Simulation summary

compound & symmetry & case & theory & remark & result \\
\hline
Nb4CrSi3 & I4/mcm & (111) surface & r2SCAN meta-GGA & - & WF 4.2 eV \\
Rb2RuO4 & Pnma & - & r2SCAN meta-GGA & - & mass per unit volume 4.01 g/cm^3; energy relative to competing phases -60 meV/atom; cohesion energy 4.21 eV atom⁻¹ \\
Al$_3$FeSr$_2$O$_8$ & P2$_1$, monoclinic & - & r2SCAN+U & - & ΔH$_f$ -3.1 eV atom⁻¹ \\
NdNaBr4 & P2/c & - & r2SCAN+rVV10 & 4f moments left out & net spin moment 0.0 μ_B/atom \\
Al$_3$AuHf$_2$ (11$\bar{2}$3) surface & R$\bar{3}$m, rhombohedral & - & r2SCAN meta-GGA & - & WF 4.2 eV \\
Sr2MnZrO6 & Fm-3m & (311) surface & r2SCAN+U & - & surface energy per unit area 1.6 J/m2 \\
LiAlSe2 & Pna21, orthorhombic & - & r2SCAN meta-GGA & - & volume 23 Å³ per atom \\
HgLiCsTe$_2$ & I$\bar{4}$m2, tetragonal & - & r2SCAN+rVV10 & - & ΔH$_f$ -0.9 eV atom⁻¹ \\
SrLiB$_3$S$_6$ & Cc, monoclinic & - & r2SCAN+rVV10 & - & calculated electronic band gap 3.2 eV \\
PdMn$_2$S$_4$ & Fd$\bar{3}$m, cubic & - & r2SCAN meta-GGA & - & G 27 GPa; Young's modulus 72 GPa \\
GaTlO$_2$ & Ima2, orthorhombic & - & r2SCANh & - & ΔH$_f$ -1.6 eV atom⁻¹ \\
Ir$_3$Y$_4$Ge & Amm2, orthorhombic & - & r2SCAN meta-GGA & - & net spin moment 0.0 μ_B/atom \\
Cd$_2$MgSe$_2$S & Cmc2$_1$, orthorhombic & - & AMSET without the carriers' screening of phonons (r2SCAN's bands fitted to HSE06's, with spin-orbit coupling) & - & μ$_p$ at 900 K from AMSET 2 cm² V⁻¹ s⁻¹; maximum p-type power factor at 900 K from AMSET 5.8 μW/(cm K²); AMSET thermopower at 900 K for 10¹⁹ cm⁻³ hole doping 516 μV K⁻¹; maximum p-type thermoelectric figure of merit at 900 K (assumed κ$_L$) 0.41; AMSET hole mobility along the second-best axis at 900 K 2 cm² V⁻¹ s⁻¹; Fröhlich scattering rate for holes in the pristine material at 900 K 429.0 per ps \\
TaZrSb & Pnma, orthorhombic & - & r2SCAN meta-GGA & - & net spin moment 0.0 μ_B/atom \\
SnCa$_3$F$_2$ (131) surface & Cmcm, orthorhombic & - & r2SCAN meta-GGA & - & surface energy per unit area 0.7 J/m2 \\
Al$_2$Te$_4$O$_{11}$ & P2$_1$/c, monoclinic & - & r2SCANh & - & ε$_{inf}$ 3.70; min ω$_{opt}$(Γ) -30 1/cm; frequency of the highest optical mode at the Γ point (LO–TO splitting included) 887 1/cm \\